the gas-phase DEA reaction C2H3Cl + e⁻ → CH2CCl + H⁻ (parent molecule: chloroethylene) was studied in CCSD(T)//ωB97X-D3(BJ) (remark: not checked against measurements), where its thermochemical onset at 0 K equals 3.90 eV.

Within rev-vdW-DF2, the surface reaction RuH(PF3)_ads → RuH_ads + PF3_ads over Ru(0001) (remark: this method puts whole depositions too far uphill; a bond is so stretched that an adsorbate may be little more than its pieces; a ligand is bound by another atom than usual) is found to have a reaction energy at infinite separation of the adsorbed species of 0.02 eV.

Within HSE06 hybrid DFT, O substituting for N (O_N) in zinc-blende BN (charge 0, spin 1/2, about Td symmetry, nucleus: B with 3 N at 1.53 Å and 1 O at 1.65 Å, with the most spin, mean of 4 alike) (remark: this charge is never the stable one; may not be the lowest state of this charge; not fully relaxed; the cell is far too small for this state) is found to have a ¹¹B quadrupolar coupling constant CQ of 2.15 MHz, an asymmetry of the EFG tensor of 0.00, a Voronoi spin population of the atom of 0.036 electrons, a Ns↑ − Ns↓ in the atom's PAW sphere of 0.002 electrons and a p contribution to the site's PAW-sphere spin magnetisation of 0.020 electrons.

Within ωB97M-V//ωB97X-D3(BJ), the gas-phase ion-pair formation e⁻ + Zr(NMe2)2(OH) → Zr(NMe2)2⁺ + OH⁻ + e⁻ (remark: not checked against measurements) is found to have a thermochemical onset at 0 K of 9.37 eV.

A H interstitial (H_i) in cubic BAs (F-43m, No. 216) (neutral, 1 unpaired electron) was studied in r2SCAN meta-GGA (remark: rough, as an atom is too loosely held to be harmonic), where its on-site IFC of H (softest axis) equals 1.5 eV/Å², its intermediate principal value of the onsite force-constant tensor Φii of the hydrogen atom equals 1.5 eV/Å² and its on-site spring constant k_max of hydrogen in the direction of greatest stiffness equals 19.3 eV/Å².

Ir(C2H4)* decomposition to Ir* + C2H4* on Ir(111) in the presence of 9.7 preadsorbed Zn per nm² (1.03 nm² cell) was studied in harmonic transition-state theory on optB88-vdW//rev-vdW-DF2 (remark: the same calculation in rev-vdW-DF2 missed its lab check on clean surfaces' barriers; the surface itself rearranges; only an estimate, as no saddle converged), where its log10 of the forward rate coefficient in s⁻¹ at 200 °C equals -3.5, its log10 of the forward rate coefficient in s⁻¹ at 300 °C equals -0.6, its log10 of the forward rate coefficient in s⁻¹ at 400 °C equals 1.3 and its log10 kb (s⁻¹ per site, unit coverages) at 300 °C equals 8.4.

Within r2SCAN+rVV10, HBr on W(110) bearing a (2×1) half layer of O at threefold sites (coverage 0.88 per nm², intact) (remark: at best metastable, as a reacted form is lower in r2SCAN+rVV10) is found to have a shortest adsorbate–surface Br–W distance of 3.17 Å, a shortest H···O hydrogen-bond distance (adsorbate Br-H donor) of 2.19 Å and a largest Br-H bond length change upon adsorption of 0.016 Å.

w-GaN with a 180° domain wall on (31-40) (an IDB* with a kink every 3½ cells, whose step moves those kinks, at +5% biaxial strain across the polar axis) was studied in r2SCAN+rVV10, where its average gallium bond length within a domain equals 1.995 Å, its Ga mean bond length (domain wall) equals 1.994 Å and its mean Ga bond length at the transition state for domain-wall motion equals 1.999 Å.

regular Zn-O bonding site near the all-amorphous interface of Al2O3 on In3GaZn2O8 (0.6 Å into the amorphous In3GaZn2O8 from interface 2, total charge 0, reaction: Zn-O + H2 → Zn-H + H-O) was studied in RPBE + transition-state theory with a kT/h prefactor (remark: one path at one site in one model; may include a change elsewhere in the stack; not checked against measurements), where its log10 of the backward rate constant in s⁻¹, including ZPE correction, at 125 °C equals 1.2 and its log10 of the backward rate constant in s⁻¹, including ZPE correction, at 400 °C equals 6.2.

Within r2SCAN+rVV10, a surface Al atom (bonded to 6 Ru and 3 Al, and to Ti of the adsorbate; 0.1 Å below the adsorbate-free surface's top heavy atom; one of 2 alike) beside reacted TiCl4 (split into Cl3Ti (on Al and Ru) and Cl (on Al and Ru)) on bare RuAl(110) (coverage 1.00 per nm²) (remark: other products may be lower) is found to have a shortest Al–Ru bond length of 2.49 Å, a longest Al-Ru bond distance of 2.62 Å, a minimum Al–Al bond length of 2.87 Å, a largest bonded Al–Al distance of 2.97 Å and an Al–Ti bond length to the adsorbate of 3.09 Å.

Within LAK on r2SCAN geometries, an O atom (bonded to 1 In and 2 Ga at 1.92 to 2.14 Å) in amorphous phase of In-Ga-Zn-O with 2:2:1 cation stoichiometry (defect-free, quenched sample 6) (remark: such values missed their lab check; a learned potential made the glass) is found to have a ¹⁷O quadrupole coupling C_Q (eQV_zz/h) of 5.35 MHz.

Bi on Cl's site in free-standing monolayer BiOCl was studied in HSE06 hybrid DFT (remark: such sites, shapes and spins missed their lab check), where its N_↑ − N_↓ (q = +2) equals 0.0 μ_B, its N_↑ − N_↓ (q = 0) equals 2 μ_B, its N_↑ − N_↓ (q = -1) equals 1 μ_B and its N_↑ − N_↓ (q = -2) equals 0.0 μ_B.

the gas-phase oxidative addition Ru(tmm)(CO)2 + HI → RuH(tmm)I(CO)2 (tmm: trimethylenemethane) was studied in PW6B95-D3(BJ) on a saddle from the learned potential OrbMol-v2 (remark: not checked against measurements; DFT didn't confirm this saddle), where its transition-state electronic energy relative to the separated reactants (triplet path) equals 112.6 kJ/mol.

Within HSE06-D3(BJ)//r2SCAN+rVV10, the etch step (*O)Si(OH)3 + HF(g) → *OH + SiF(OH)3(g) (HF breaking the last Si-O back bond; once the site has reacted with 1 H2O) on OH-terminated α-quartz SiO2(0001) (geminal silanols, 9.7 OH/nm²) (1.44 nm² cell) is found to have a calculated HOMO–LUMO gap of the thin slab before the step, including surface states of 7.48 eV, an E_HOMO − E_vac of the slab before reaction of -8.87 eV, an energy of the lowest unoccupied state of the initial slab, referenced to vacuum of -1.39 eV, a calculated band gap Eg of the thin slab after reaction (surface states included, any gas-phase product removed) of 7.42 eV, a position of the slab's highest occupied electronic level after the step and loss of any gaseous product (vacuum level set to zero) of -9.07 eV and a vacuum-aligned lowest unoccupied level of the product slab, free of gaseous products of -1.65 eV.

the aqueous conversion of [Co(C6H4O2)2]²⁻ (distorted tetrahedral, quartet, ligand bound by 4 phenolic O) to [Co(C6H4O2)(C6H5O2)(OH)]²⁻ (tetrahedral, quartet, ligand bound by 3 phenolic O, protonated at phenolic O) (balanced by liquid water; ligand, in any protonation state: catecholate) was studied in r2SCAN-D4/SMD//B3LYP-D4 with no outer waters (remark: not checked against measurements), where its standard Gibbs energy change (ΔG°, 25 °C) equals 19.3 kJ/mol.

Within LAK ΔSCF on r2SCAN geometries, a metal with a share of the trapped electrons at an O vacancy (charge 0) in amorphous phase of In-Ga-Zn-O with 5:1:3 cation stoichiometry (remark: not checked against measurements; a learned potential made the glass; some sites may ionize in a larger cell) is found to have a ΔEB(Zn 2p) relative to the Zn average in the defect-free film (mean of 5 sites where the atom is Zn) of 0.05 eV, a Zn 2p XPS binding-energy shift from the element's average in the defect-free film (lowest of 5 sites occupied by Zn) of -0.21 eV, a Zn 2p BE shift vs. the defect-free film's Zn mean (highest of 5 sites occupied by Zn) of 0.21 eV and a Zn 2p XPS BE shift variability between sites where the probed atom is Zn (1 SD, n = 5) of 0.16 eV.

the reaction SiH3I* → SiH3* + I* on Si-terminated TiSi(210) (axes b < c < a) was studied in rev-vdW-DF2 (remark: it probably has a faster way to split), where its breaking Si-I bond distance at the TS equals 3.13 Å, its imaginary frequency of the transition state (magnitude, rigid slab) equals 49 1/cm, its net QTAIM charge on the adsorbate in the transition state equals -0.74 e and its ZPE correction to Ea,fwd equals -0.01 eV.

Within HSE06 on r2SCAN geometries, an In atom (bonded to 6 O; 2.95 Å from the defect) at interstitial H (charge -1; as a hydroxyl; nearest metals Ga at 2.5 Å, Ga at 2.7 Å, In at 2.8 Å, In at 3.0 Å and Ga at 3.2 Å) in amorphous phase of In-Ga-Zn-O with 2:3:1 cation stoichiometry (remark: such values missed their lab check, which had only other elements; a learned potential made the glass; it may ionize in a larger cell; metals trap two of the electrons, and in HSE06 such forms are almost never as stable as charge +1; the sign means little, as η is near 1) is found to have a C_Q (e²qQ/h) of ¹¹⁵In of -224 MHz.

A free-standing (100) slab, 0.68 nm thick, of cubic Mo3Al (Pm-3n, No. 223) (5 atomic layers, both faces Al/Mo-terminated) was studied in RPBE on rescaled r2SCAN geometries (remark: functionals differ widely on its moments), where its maximum atomic magnetic moment equals 0.00 μ_B.

Ti on Si's site at the single Shockley stacking fault (4,2) on (0001) in SiC (P63mc) (6H polytype, Zhdanov numbers counted towards the Si face, charge 0) was studied in r2SCAN meta-GGA (remark: not checked against measurements), where its ΔE_seg (site adjacent to the fault plane, nearest position, negative = segregation favored) equals 0.081 eV and its segregation energy at the lowest-energy site near the fault (negative = bound) equals -0.006 eV.

An O atom (bonded to 2 Ga and 1 Zn at 1.85 to 2.13 Å) in low-density non-crystalline InGaZnO4 (mass density 5.53 g/cm³) (defect-free, quenched sample 8) was studied in r2SCAN meta-GGA (remark: such values missed their lab check; a learned potential made the glass), where its ¹⁷O quadrupole coupling C_Q (eQV_zz/h) equals 4.11 MHz and its asymmetry ηQ of the quadrupole coupling tensor equals 0.54.

Within PBE0-D3(BJ), the gas-phase reaction Cu(MeCp) → Cu + MeCp is found to have a r_min(Cu–C), leaving ligand, reactant of 2.152 Å, a longest Cu-C(leaving ligand) distance in the reactant geometry of 2.171 Å, a total Wiberg-Mayer bond order to the leaving ligand of 0.65, a Bader fragment charge of the leaving ligand before dissociation of -0.54 e and a bond snapping energy (electronic, unrelaxed fragments) of 222 kJ/mol.

a single Cu adatom on 2 ML pseudomorphic Rh/Cu(111) was studied in transition-state theory on PBEsol (remark: not checked against measurements; the adatom is partly embedded, or the surface buckles under it; probably depends on the cell's size; the added element's arrangement is assumed; the prefactor is assumed, and may be tenfold off), where its hopping rate per path in the easiest direction at 25 °C equals 21000 s⁻¹, its hopping rate per path in the easiest direction at 100 °C equals 1.3e+06 s⁻¹, its hopping rate per path in the easiest direction at 250 °C equals 1.6e+08 s⁻¹ and its hopping rate per path in the easiest direction at 400 °C equals 2.5e+09 s⁻¹.

Within r2SCAN+rVV10, (Ga, Ta)-codoped t-Hf0.5Zr0.5O2 (P42/nmc) with dopants on 3.12% and 3.12% of cation sites, respectively (stress-free, one quasi-random Hf15Zr15GaTaO64 cell) (remark: not checked against measurements) is found to have a shortest lattice parameter of the pseudocubic cell of 5.058 Å, a bpc (apc ≤ bpc ≤ cpc) of 5.059 Å and a longest pseudocubic lattice constant of 5.197 Å.